Relaxed structures from a DFT study of these cases:
- O on N's site with added H near the interface of Si3N4 on the polar faces of GaN
- O on N's site near the interface of Si3N4 on the polar faces of GaN

They can include metastable forms and reference structures, such as a clean host or a free molecule. Learned potentials proposed many of the starting structures, and made any amorphous part.

A periodic cell (Ga75H21N145OSi50, net moment 1 μB), relaxed in r2SCAN:
292
Lattice="11.4786 0 0 -0.4415 11.4701 0 -0.2932 -0.2245 23.9293" pbc="T T T"
H 7.244 10.298 0.021
N 10.162 1.23 0.437
N 0.035 6.631 0.539
N 9.183 4.405 0.682
N 1.687 0.432 0.834
N 6.992 1.966 0.79
N 3.838 2.714 0.837
N 0.762 3.567 0.834
N 6.133 4.98 0.763
N 2.168 8.857 0.827
N 10.539 9.635 0.779
N 4.303 11.091 0.779
N 3.059 5.777 0.859
N 8.304 7.356 0.926
N 5.266 8.079 0.891
N 7.418 10.403 1.009
Ga 8.738 2.498 1.249
Ga 10.136 7.84 1.346
Ga 9.234 10.973 1.314
Ga 6.53 0.275 1.446
Ga 0.403 1.678 1.355
Ga 5.692 3.17 1.407
Ga 10.95 4.876 1.418
Ga 4.753 6.262 1.413
Ga 1.785 7.03 1.362
Ga 0.842 10.183 1.382
Ga 3.372 0.901 1.453
Ga 2.583 4.087 1.462
Ga 7.847 5.561 1.46
Ga 3.918 9.338 1.49
Ga 6.999 8.614 1.56
N 0.357 1.742 3.332
N 8.796 2.507 3.266
N 10.968 4.833 3.338
N 1.693 7.091 3.348
N 10.106 7.848 3.31
N 9.221 10.939 3.294
N 6.534 0.198 3.399
N 3.474 0.949 3.402
N 5.654 3.261 3.367
N 2.571 4.004 3.404
N 7.875 5.551 3.381
N 4.816 6.318 3.384
N 3.91 9.365 3.409
N 0.815 10.124 3.357
N 7.003 8.613 3.464
Ga 1.682 0.452 3.984
Ga 10.092 1.239 3.986
Ga 7.014 1.998 3.957
Ga 3.901 2.735 4.024
Ga 0.803 3.51 3.994
Ga 9.212 4.268 3.98
Ga 6.102 5.03 4.018
Ga 3.024 5.808 3.979
Ga -0.051 6.603 4.012
Ga 8.353 7.336 4.016
Ga 2.122 8.863 4.017
Ga 10.531 9.648 3.972
Ga 7.458 10.43 4.004
Ga 5.229 8.085 4.056
Ga 4.344 11.159 4.052
N 7.008 1.989 5.931
N 9.216 4.276 5.937
N 3.022 5.806 5.947
N 10.531 9.648 5.938
N 1.689 0.459 5.958
N 10.095 1.226 5.952
N 3.903 2.745 5.977
N 0.811 3.511 5.953
N 6.116 5.034 5.965
N -0.064 6.584 5.964
N 8.343 7.345 5.967
N 5.228 8.098 5.995
N 2.132 8.877 5.968
N 7.455 10.415 5.961
N 4.344 11.162 5.998
Ga 6.56 0.212 6.595
Ga 3.446 0.968 6.618
Ga 0.381 1.732 6.62
Ga 8.765 2.492 6.582
Ga 5.673 3.243 6.588
Ga 2.577 4.024 6.596
Ga 10.982 4.788 6.587
Ga 7.885 5.55 6.558
Ga 4.782 6.301 6.594
Ga 1.714 7.088 6.589
Ga 10.108 7.879 6.594
Ga 7.002 8.63 6.57
Ga 3.893 9.376 6.608
Ga 0.812 10.155 6.617
Ga 9.218 10.916 6.603
N 8.76 2.501 8.541
N 5.668 3.24 8.546
N 10.994 4.792 8.546
N 7.88 5.569 8.519
N 4.786 6.293 8.547
N 1.717 7.093 8.537
N 6.999 8.628 8.54
N 6.55 0.197 8.563
N 3.448 0.97 8.579
N 0.392 1.73 8.599
N 2.578 4.021 8.56
N 10.104 7.904 8.569
N 3.893 9.361 8.554
N 0.82 10.154 8.595
N 9.217 10.915 8.568
Ga 9.213 4.297 9.123
Ga 6.119 5.019 9.148
Ga -0.048 6.598 9.132
Ga 8.335 7.356 9.051
Ga 5.226 8.084 9.134
Ga 10.091 1.232 9.194
Ga 6.995 1.982 9.186
Ga 3.897 2.753 9.214
Ga 0.836 3.513 9.24
Ga 3.01 5.801 9.194
Ga 2.133 8.864 9.221
Ga 7.452 10.41 9.181
Ga 4.32 11.146 9.173
Ga 1.711 0.449 9.286
Ga 10.55 9.692 9.279
O 8.34 7.375 11.04
N 10.068 1.247 11.139
N 9.199 4.357 11.054
N 6.138 4.995 11.104
N 3.003 5.802 11.145
N -0.065 6.635 11.058
N 5.255 8.043 11.077
N 4.284 11.095 11.116
N 6.999 1.964 11.16
N 3.9 2.764 11.177
N 0.83 3.53 11.242
N 2.149 8.834 11.184
N 7.448 10.389 11.157
N 1.732 0.439 11.285
N 10.559 9.754 11.318
Ga 6.483 0.16 11.714
Ga 8.78 2.562 11.7
Ga 10.969 4.865 11.658
Ga 7.848 5.556 11.742
Ga 4.787 6.251 11.709
Ga 6.951 8.64 11.728
Ga 5.669 3.216 11.782
Ga 1.685 7.053 11.819
Ga 10.178 7.933 11.755
Ga 3.93 9.288 11.754
Ga 3.507 0.973 11.861
Ga 0.354 1.716 11.861
Ga 2.602 4.053 11.928
Ga 9.139 11.011 11.893
Ga 0.948 10.119 12.025
H 0.199 1.542 13.399
N 6.106 -0.036 13.542
H 3.875 1.154 13.466
N 8.946 2.953 13.553
N 10.802 5.198 13.591
N 8.098 5.778 13.62
N 5.015 6.091 13.601
N 9.998 7.811 13.624
N 6.988 8.254 13.576
N 1.403 7.128 13.742
N 4.065 8.671 13.747
N 2.946 4.27 13.802
N 5.576 3.137 13.857
N 9.02 0.001 13.953
H -0.007 4.531 14.011
N 1.583 9.813 13.972
H 6.546 3.371 14.099
Si 9.163 4.568 14.086
H 4.274 9.608 14.128
Si 8.406 7.417 14.153
Si 5.492 7.595 14.199
Si -0.209 6.828 14.274
Si 4.554 4.636 14.356
Si 5.543 1.304 14.541
H 0.441 2.654 14.454
Si 2.389 8.332 14.491
H 9.32 10.974 14.499
Si 6.952 11.184 14.63
Si 8.817 1.717 14.719
N 0.546 3.393 15.155
N 7.226 1.378 15.264
Si 2.172 3.895 15.271
Si 0.896 10.592 15.259
N 1.513 0.8 15.504
N 10.67 10.633 15.68
N 3.366 2.724 15.845
N 9.202 4.33 15.751
N 4.639 0.431 15.9
N 10.085 1.832 15.915
N 5.699 7.64 15.905
N 8.471 7.856 15.852
N 6.586 10.164 15.925
N -0.387 6.785 16.017
N 4.709 4.82 16.085
Si 10.61 3.452 16.179
N 2.807 8.03 16.174
Si -0.112 0.797 16.281
Si 3.013 1.163 16.283
H 9.047 5.117 16.368
N 1.952 5.246 16.398
Si 7.04 8.584 16.446
Si 9.806 7.581 16.903
Si 4.379 7.915 16.905
N 1.292 10.022 16.901
Si 5.266 10.853 16.919
H 6.411 2.037 17.05
Si 4.537 3.327 16.978
Si 3.449 5.382 17.203
Si 0.501 5.743 17.158
Si -0.362 10.192 17.304
N 4.251 9.562 17.535
N 11.072 4.203 17.615
Si 2.513 9.157 17.608
N 5.691 2.341 17.712
H 6.813 6.036 17.836
N 2.587 1.343 17.928
N 10.303 8.909 17.942
N -0.147 0.31 18.003
N 9.397 6.428 18.087
N 4.07 6.684 18.101
N 6.854 0.108 18.169
N 3.496 3.989 18.194
N 7.09 8.757 18.154
H 2.045 0.602 18.346
N 0.606 6.741 18.588
H 8.737 2.132 18.661
Si 7.926 5.982 18.796
Si 2.67 2.721 18.937
Si 7.372 10.352 18.882
Si 5.914 1.264 19.149
N 9.642 2.197 19.12
Si 10.061 3.877 19.056
N 8.355 4.417 19.335
N 2.109 8.84 19.338
Si 10.362 0.678 19.422
Si 10.567 6.504 19.375
N 8.979 10.664 19.504
Si 10.11 9.289 19.648
Si 6.503 8.116 19.724
Si 4.28 6.266 19.828
N 4.976 -0.074 19.949
Si 1.606 7.259 19.945
N 1.296 3.019 19.962
N 3.813 2.291 20.12
N 10.929 4.97 20.076
N 5.429 4.891 20.163
N 7.499 6.851 20.248
N 2.567 5.85 20.27
N 9.899 7.762 20.318
N 4.895 7.914 20.273
N 6.64 9.746 20.318
N 6.401 2.464 20.364
Si 7.116 4.028 20.437
N 2.142 0.311 20.507
Si 1.125 4.644 20.614
N -0.027 9.882 20.598
Si 1.719 10.056 20.586
Si 3.776 0.732 20.796
Si 4.896 3.358 20.755
Si 4.78 9.729 20.805
N 10.989 0.928 21.133
Si 1.13 1.59 21.055
H -0.387 10.697 21.113
Si 8.695 7.364 21.474
H 0.167 8.226 21.521
N 0.706 7.361 21.559
N 3.138 9.87 21.677
Si 7.26 10.09 21.918
N 8.363 0.28 22.144
N 7.364 4.294 22.172
N 0.775 4.824 22.321
N 8.205 8.741 22.318
N 4.518 3.631 22.412
N 9.548 6.02 22.361
N 5.529 10.141 22.404
H 7.564 0.818 22.503
N 4.079 0.934 22.471
Si 9.804 1.253 22.502
N 1.676 2.296 22.535
N 10.122 3.029 22.516
H 5.497 6.114 22.56
Si -0.161 6.233 22.651
Si 8.97 4.39 22.837
Si 5.788 4.717 22.944
Si 3.429 2.401 23.046
Si 0.381 3.347 23.043
Si 4.051 10.823 22.961
H 1.934 8.632 23.734
H 10.176 9.395 23.687
H 7.955 7.285 23.844
H 5.012 7.909 23.801

A periodic cell (Ga75H21N145OSi50, charge +1), relaxed in HSE06:
292
Lattice="11.4786 0 0 -0.4415 11.4701 0 -0.2932 -0.2245 23.9293" pbc="T T T"
H 7.249 10.295 0.028
N 10.161 1.233 0.447
N 0.03 6.631 0.54
N 9.185 4.407 0.686
N 6.995 1.967 0.824
N 3.841 2.715 0.838
N 0.763 3.568 0.835
N 6.133 4.983 0.764
N 2.167 8.859 0.841
N 10.539 9.637 0.795
N 4.306 11.089 0.777
N 1.687 0.434 0.866
N 3.057 5.779 0.893
N 8.307 7.359 0.935
N 5.268 8.08 0.906
N 7.419 10.402 1.015
Ga 8.742 2.501 1.25
Ga 9.232 10.974 1.319
Ga 6.53 0.27 1.448
Ga 0.404 1.684 1.358
Ga 5.691 3.176 1.408
Ga 10.953 4.877 1.413
Ga 4.756 6.263 1.418
Ga 1.78 7.032 1.366
Ga 10.136 7.841 1.352
Ga 0.841 10.184 1.394
Ga 3.378 0.903 1.451
Ga 2.583 4.083 1.464
Ga 7.847 5.562 1.458
Ga 3.918 9.34 1.495
Ga 7.001 8.615 1.568
N 0.354 1.744 3.34
N 8.799 2.508 3.275
N 10.967 4.835 3.34
N 10.105 7.847 3.321
N 9.22 10.939 3.305
N 6.534 0.195 3.406
N 3.477 0.949 3.406
N 5.654 3.264 3.373
N 2.569 4.001 3.41
N 7.876 5.551 3.385
N 4.818 6.318 3.393
N 1.69 7.092 3.358
N 3.91 9.365 3.417
N 0.814 10.123 3.371
N 7.004 8.613 3.475
Ga 7.013 1.997 3.95
Ga 1.683 0.454 3.978
Ga 10.092 1.239 3.989
Ga 3.901 2.735 4.024
Ga 0.802 3.511 3.993
Ga 9.212 4.269 3.979
Ga 6.103 5.03 4.019
Ga 3.023 5.806 3.973
Ga -0.052 6.602 4.016
Ga 8.352 7.335 4.02
Ga 2.122 8.863 4.02
Ga 10.53 9.648 3.976
Ga 7.456 10.429 4.007
Ga 5.229 8.085 4.059
Ga 4.344 11.159 4.054
N 7.008 1.987 5.931
N 9.214 4.277 5.94
N 3.021 5.805 5.947
N 10.527 9.647 5.945
N 1.687 0.459 5.96
N 10.093 1.224 5.959
N 3.901 2.743 5.979
N 0.807 3.512 5.955
N 6.116 5.033 5.969
N -0.068 6.584 5.972
N 8.342 7.344 5.976
N 5.227 8.097 6.001
N 2.13 8.876 5.974
N 7.453 10.414 5.968
N 4.343 11.16 6.003
Ga 6.558 0.212 6.593
Ga 3.445 0.966 6.615
Ga 0.381 1.732 6.615
Ga 8.762 2.491 6.579
Ga 5.672 3.241 6.584
Ga 2.576 4.024 6.591
Ga 10.981 4.787 6.586
Ga 7.883 5.548 6.558
Ga 4.78 6.298 6.592
Ga 1.714 7.085 6.587
Ga 10.107 7.88 6.597
Ga 7 8.629 6.572
Ga 3.892 9.374 6.607
Ga 0.811 10.154 6.612
Ga 9.216 10.915 6.605
N 8.758 2.499 8.539
N 5.667 3.236 8.543
N 10.991 4.79 8.546
N 7.878 5.568 8.521
N 4.785 6.288 8.547
N 1.715 7.089 8.536
N 6.998 8.625 8.544
N 6.549 0.194 8.563
N 3.447 0.965 8.576
N 0.389 1.728 8.594
N 2.577 4.018 8.555
N 10.101 7.904 8.577
N 3.891 9.357 8.553
N 0.814 10.147 8.59
N 9.213 10.911 8.572
Ga 8.331 7.352 9.047
Ga 9.211 4.294 9.121
Ga 6.115 5.013 9.146
Ga -0.049 6.594 9.13
Ga 5.222 8.079 9.131
Ga 10.088 1.231 9.188
Ga 6.992 1.98 9.182
Ga 3.895 2.749 9.209
Ga 0.836 3.511 9.233
Ga 3.009 5.797 9.192
Ga 2.132 8.86 9.215
Ga 7.446 10.408 9.182
Ga 4.319 11.142 9.172
Ga 1.708 0.443 9.274
Ga 10.547 9.693 9.277
O 8.338 7.374 11.034
N 10.063 1.244 11.131
N 9.197 4.355 11.05
N 6.138 4.988 11.103
N 3 5.8 11.142
N -0.071 6.633 11.055
N 5.252 8.036 11.073
N 4.285 11.086 11.112
N 6.996 1.962 11.154
N 3.896 2.757 11.167
N 0.828 3.529 11.233
N 2.144 8.829 11.176
N 7.442 10.383 11.16
N 1.717 0.425 11.257
N 10.545 9.747 11.316
Ga 6.475 0.163 11.718
Ga 8.776 2.56 11.695
Ga 10.968 4.86 11.658
Ga 7.846 5.548 11.743
Ga 4.785 6.244 11.712
Ga 6.943 8.633 11.728
Ga 3.925 9.281 11.748
Ga 0.356 1.712 11.845
Ga 5.66 3.205 11.779
Ga 1.681 7.05 11.817
Ga 10.176 7.923 11.759
Ga 3.49 0.961 11.858
Ga 2.604 4.048 11.926
Ga 9.129 11.015 11.886
Ga 0.947 10.114 12.015
H 3.742 1.105 13.44
H 0.211 1.513 13.387
N 8.953 2.951 13.543
N 6.117 0.007 13.55
N 10.807 5.193 13.586
N 8.104 5.77 13.613
N 5.023 6.079 13.599
N 9.991 7.802 13.62
N 6.986 8.243 13.57
N 1.395 7.133 13.734
N 4.061 8.667 13.734
N 2.947 4.275 13.799
N 9.035 -0.003 13.936
N 5.577 3.122 13.867
H -0.007 4.528 14.014
N 1.568 9.813 13.955
H 6.545 3.374 14.093
Si 9.173 4.565 14.08
H 4.271 9.597 14.125
Si 8.402 7.407 14.155
Si 5.488 7.587 14.195
Si -0.213 6.824 14.273
Si 4.549 4.631 14.364
H 0.46 2.648 14.47
Si 2.383 8.336 14.483
H 9.333 10.979 14.494
Si 5.609 1.331 14.589
Si 6.968 11.187 14.628
Si 8.848 1.72 14.714
N 0.556 3.399 15.154
N 7.268 1.378 15.282
Si 2.178 3.908 15.275
Si 0.901 10.596 15.255
N 1.528 0.802 15.506
N 9.21 4.323 15.742
N 10.678 10.645 15.673
N 3.373 2.739 15.842
N 8.467 7.85 15.85
N 4.664 0.463 15.899
N 10.111 1.836 15.903
N 5.697 7.646 15.897
N 6.594 10.17 15.92
N -0.394 6.782 16.011
N 4.702 4.828 16.089
Si 10.621 3.457 16.176
N 2.809 8.038 16.163
Si -0.092 0.801 16.284
Si 3.027 1.178 16.279
H 9.044 5.102 16.364
N 1.949 5.254 16.4
Si 7.039 8.586 16.442
Si 9.805 7.578 16.902
Si 4.379 7.924 16.898
N 1.29 10.018 16.888
Si 5.277 10.863 16.92
Si 4.534 3.337 16.987
H 6.418 2.051 17.071
Si 3.443 5.391 17.206
Si 0.493 5.747 17.158
Si -0.362 10.194 17.296
N 4.248 9.573 17.514
N 11.07 4.213 17.613
Si 2.514 9.16 17.599
N 5.686 2.349 17.718
H 6.814 6.046 17.843
N 2.592 1.356 17.922
N 10.3 8.911 17.931
N -0.14 0.31 17.999
N 9.401 6.426 18.088
N 4.065 6.697 18.097
N 6.843 0.116 18.17
N 3.497 4 18.201
N 7.085 8.766 18.15
H 2.052 0.613 18.337
N 0.603 6.749 18.582
H 8.729 2.145 18.715
Si 7.931 5.988 18.801
Si 2.679 2.724 18.942
Si 7.369 10.36 18.878
N 9.659 2.207 19.115
Si 10.066 3.888 19.055
Si 5.897 1.275 19.155
N 8.361 4.424 19.343
N 2.113 8.844 19.328
Si 10.37 0.682 19.42
Si 10.57 6.511 19.376
N 8.98 10.672 19.492
Si 10.108 9.295 19.636
Si 6.505 8.121 19.719
Si 4.28 6.274 19.823
Si 1.605 7.264 19.935
N 4.981 -0.075 19.951
N 1.311 3.028 19.97
N 3.833 2.281 20.11
N 10.938 4.977 20.074
N 5.429 4.899 20.175
N 7.5 6.856 20.248
N 2.567 5.86 20.265
N 9.895 7.772 20.314
N 4.897 7.923 20.265
N 6.644 9.75 20.315
N 6.406 2.476 20.363
Si 7.115 4.043 20.44
N 2.143 0.318 20.5
Si 1.133 4.656 20.614
N -0.023 9.888 20.577
Si 1.722 10.062 20.571
Si 3.777 0.724 20.8
Si 4.902 3.359 20.757
Si 4.785 9.736 20.8
N 10.995 0.932 21.137
Si 1.136 1.598 21.054
H -0.381 10.699 21.096
N 0.696 7.36 21.543
Si 8.694 7.37 21.47
H 0.151 8.219 21.494
N 3.143 9.886 21.664
Si 7.265 10.088 21.915
N 8.374 0.275 22.151
N 7.365 4.3 22.176
N 0.777 4.828 22.322
N 8.201 8.738 22.323
N 4.52 3.628 22.413
N 9.547 6.024 22.36
N 5.533 10.143 22.399
H 7.569 0.821 22.474
N 4.076 0.934 22.474
Si 9.81 1.254 22.504
N 1.678 2.299 22.539
N 10.124 3.029 22.525
H 5.488 6.114 22.564
Si -0.166 6.232 22.641
Si 8.971 4.394 22.838
Si 5.787 4.718 22.94
Si 3.429 2.402 23.045
Si 0.381 3.35 23.041
Si 4.056 10.824 22.954
H 10.175 9.396 23.706
H 5.017 7.91 23.818
H 1.93 8.637 23.75
H 7.962 7.294 23.855

A periodic cell (Ga75H21N145OSi50, charge -1), relaxed in HSE06:
292
Lattice="11.4786 0 0 -0.4415 11.4701 0 -0.2932 -0.2245 23.9293" pbc="T T T"
H 7.242 10.302 0.017
N 10.164 1.229 0.44
N 0.031 6.628 0.537
N 9.185 4.403 0.679
N 6.993 1.963 0.801
N 3.838 2.713 0.832
N 0.764 3.564 0.83
N 6.132 4.98 0.756
N 2.164 8.856 0.833
N 10.539 9.634 0.785
N 4.303 11.086 0.772
N 1.685 0.43 0.853
N 3.053 5.776 0.871
N 8.305 7.357 0.922
N 5.263 8.078 0.891
N 7.418 10.402 1.004
Ga 8.738 2.495 1.248
Ga 10.135 7.839 1.349
Ga 9.232 10.97 1.316
Ga 6.529 0.27 1.446
Ga 0.405 1.679 1.361
Ga 5.691 3.17 1.402
Ga 10.954 4.873 1.41
Ga 4.749 6.26 1.41
Ga 1.781 7.028 1.37
Ga 0.84 10.181 1.396
Ga 3.374 0.9 1.453
Ga 2.583 4.084 1.466
Ga 7.845 5.56 1.452
Ga 3.914 9.337 1.491
Ga 6.997 8.614 1.556
N 0.354 1.742 3.335
N 8.796 2.498 3.258
N 10.97 4.832 3.327
N 10.105 7.844 3.307
N 9.221 10.936 3.291
N 6.529 0.195 3.394
N 3.472 0.946 3.401
N 5.649 3.256 3.357
N 2.568 4.002 3.406
N 7.872 5.545 3.369
N 4.809 6.316 3.374
N 1.69 7.089 3.352
N 3.905 9.363 3.406
N 0.812 10.121 3.364
N 6.999 8.612 3.456
Ga 1.68 0.449 3.992
Ga 10.091 1.234 3.993
Ga 7.009 1.995 3.955
Ga 3.898 2.732 4.03
Ga 0.802 3.51 4.002
Ga 9.215 4.261 3.967
Ga 6.092 5.026 4.009
Ga 3.022 5.807 3.99
Ga -0.054 6.6 4.019
Ga 8.348 7.332 4.011
Ga 2.12 8.861 4.031
Ga 10.529 9.644 3.981
Ga 7.455 10.429 4.002
Ga 5.223 8.081 4.054
Ga 4.341 11.154 4.058
N 7.002 1.988 5.92
N 9.224 4.259 5.905
N 6.095 5.027 5.939
N 8.335 7.337 5.945
N 10.525 9.641 5.935
N 7.455 10.421 5.944
N 1.682 0.454 5.96
N 10.093 1.219 5.95
N 3.895 2.741 5.975
N 0.807 3.513 5.953
N 3.018 5.809 5.952
N -0.071 6.582 5.96
N 5.217 8.093 5.979
N 2.127 8.874 5.974
N 4.339 11.155 5.995
Ga 7.875 5.523 6.518
Ga 6.556 0.209 6.598
Ga 3.442 0.962 6.625
Ga 0.378 1.733 6.629
Ga 8.759 2.486 6.582
Ga 5.667 3.243 6.598
Ga 2.574 4.027 6.608
Ga 10.975 4.791 6.597
Ga 4.784 6.302 6.617
Ga 1.705 7.087 6.61
Ga 10.094 7.873 6.604
Ga 6.991 8.632 6.557
Ga 3.894 9.366 6.628
Ga 0.803 10.148 6.635
Ga 9.217 10.907 6.616
N 7.873 5.504 8.421
N 6.542 0.196 8.549
N 8.753 2.485 8.529
N 5.657 3.235 8.54
N 10.985 4.801 8.545
N 1.7 7.095 8.547
N 6.989 8.647 8.48
N 3.44 0.964 8.571
N 0.388 1.737 8.595
N 2.572 4.029 8.56
N 4.792 6.295 8.56
N 10.077 7.899 8.558
N 3.897 9.352 8.56
N 0.807 10.145 8.598
N 9.222 10.909 8.568
Ga 8.29 7.312 9.015
Ga 9.197 4.291 9.113
Ga 10.085 1.228 9.194
Ga 6.982 1.977 9.191
Ga 3.887 2.751 9.217
Ga 0.826 3.529 9.249
Ga 6.132 5.021 9.186
Ga 3.01 5.814 9.214
Ga -0.076 6.619 9.179
Ga 5.259 8.084 9.198
Ga 2.136 8.866 9.24
Ga 7.446 10.399 9.179
Ga 4.316 11.139 9.181
Ga 1.702 0.445 9.29
Ga 10.538 9.675 9.332
O 7.533 6.957 10.646
N 9.177 4.34 11.04
N 10.059 1.269 11.128
N 6.037 4.874 11.134
N -0.118 6.703 11.087
N 5.253 8.088 11.122
N 7.432 10.416 11.131
N 4.27 11.105 11.116
N 6.979 1.947 11.159
N 3.846 2.748 11.167
N 0.803 3.567 11.237
N 2.987 5.83 11.155
N 2.15 8.857 11.192
N 1.73 0.471 11.264
N 10.641 9.861 11.346
Ga 10.931 4.929 11.646
Ga 6.476 0.133 11.711
Ga 8.761 2.561 11.694
Ga 7.765 5.487 11.726
Ga 4.801 6.274 11.698
Ga 7.203 8.539 11.687
Ga 0.347 1.739 11.838
Ga 5.609 3.152 11.786
Ga 1.634 7.085 11.82
Ga 9.92 8.065 11.781
Ga 3.944 9.285 11.759
Ga 9.139 11.006 11.838
Ga 3.487 0.97 11.86
Ga 2.587 4.08 11.917
Ga 0.96 10.148 12.019
H 0.205 1.55 13.384
H 3.786 1.122 13.452
N 6.108 -0.006 13.552
N 8.939 2.962 13.55
N 10.813 5.21 13.591
N 8.128 5.798 13.582
N 5.033 6.087 13.603
N 6.999 8.274 13.601
N 10.06 7.865 13.717
N 2.951 4.272 13.804
N 1.427 7.129 13.758
N 4.069 8.672 13.764
N 9.023 0.012 13.94
N 5.564 3.106 13.879
H 0.006 4.543 13.99
N 1.598 9.825 13.978
H 6.54 3.352 14.077
Si 9.176 4.586 14.065
Si 8.444 7.445 14.127
H 4.285 9.605 14.14
Si 5.512 7.6 14.184
Si -0.19 6.846 14.282
Si 4.556 4.64 14.353
H 0.454 2.664 14.46
Si 2.402 8.34 14.487
H 9.324 10.982 14.471
Si 5.594 1.319 14.574
Si 6.963 11.175 14.619
Si 8.832 1.718 14.709
N 0.561 3.396 15.166
N 7.253 1.37 15.284
Si 2.183 3.905 15.274
Si 0.906 10.595 15.262
N 1.524 0.804 15.516
N 9.212 4.34 15.735
N 10.681 10.647 15.685
N 4.659 0.454 15.91
N 10.099 1.841 15.908
N 3.369 2.734 15.855
N 5.697 7.639 15.906
N 8.472 7.834 15.865
N 6.598 10.167 15.931
N -0.37 6.765 16.037
N 4.708 4.82 16.09
Si 10.615 3.464 16.166
N 2.809 8.036 16.187
Si -0.099 0.806 16.278
Si 3.026 1.171 16.284
H 9.062 5.13 16.345
N 1.958 5.24 16.419
Si 7.044 8.573 16.43
Si 9.817 7.571 16.893
Si 4.386 7.923 16.902
N 1.296 10.032 16.908
Si 5.279 10.856 16.914
Si 4.539 3.33 16.981
H 6.408 2.03 17.054
Si 3.457 5.386 17.206
Si 0.502 5.737 17.166
Si -0.358 10.198 17.3
N 4.255 9.571 17.532
N 11.067 4.202 17.618
Si 2.519 9.158 17.598
N 5.693 2.342 17.716
H 6.816 6.048 17.845
N 2.597 1.349 17.932
N 10.315 8.907 17.939
N -0.144 0.315 18.005
N 9.409 6.428 18.097
N 4.076 6.689 18.106
N 6.854 0.113 18.175
N 3.515 3.996 18.21
N 7.088 8.76 18.151
H 2.044 0.612 18.339
N 0.613 6.732 18.603
H 8.749 2.134 18.661
Si 7.937 5.99 18.797
Si 2.683 2.724 18.938
Si 7.374 10.351 18.873
Si 5.912 1.27 19.147
N 9.647 2.202 19.13
Si 10.064 3.883 19.051
N 8.359 4.423 19.339
N 2.118 8.838 19.337
Si 10.368 0.679 19.419
Si 10.574 6.506 19.38
N 8.983 10.664 19.499
Si 10.117 9.29 19.634
Si 6.508 8.119 19.713
Si 4.283 6.272 19.822
Si 1.612 7.259 19.942
N 4.986 -0.071 19.953
N 1.308 3.026 19.965
N 3.817 2.288 20.127
N 10.932 4.968 20.081
N 5.434 4.898 20.181
N 7.504 6.856 20.249
N 2.574 5.855 20.278
N 9.905 7.769 20.322
N 4.903 7.92 20.272
N 6.645 9.748 20.314
N 6.401 2.475 20.36
Si 7.113 4.042 20.434
N 2.146 0.313 20.505
Si 1.129 4.652 20.611
N -0.019 9.884 20.586
Si 1.726 10.057 20.572
Si 3.78 0.725 20.798
Si 4.901 3.357 20.755
Si 4.79 9.736 20.797
Si 1.137 1.596 21.048
N 10.997 0.93 21.137
H -0.376 10.697 21.101
Si 8.696 7.368 21.467
H 0.157 8.216 21.502
N 0.703 7.357 21.555
N 3.148 9.883 21.666
Si 7.268 10.087 21.91
N 8.376 0.273 22.149
N 7.368 4.296 22.172
N 0.776 4.824 22.32
N 8.203 8.737 22.32
N 4.522 3.626 22.413
N 9.548 6.021 22.36
N 5.537 10.144 22.397
H 7.575 0.814 22.49
N 4.078 0.932 22.474
Si 9.813 1.252 22.503
N 1.679 2.297 22.534
N 10.125 3.027 22.522
H 5.494 6.111 22.559
Si -0.165 6.229 22.643
Si 8.973 4.39 22.835
Si 5.79 4.714 22.935
Si 3.429 2.4 23.041
Si 0.382 3.346 23.039
Si 4.058 10.823 22.952
H 1.924 8.631 23.743
H 10.179 9.394 23.696
H 7.963 7.291 23.843
H 5.009 7.909 23.803
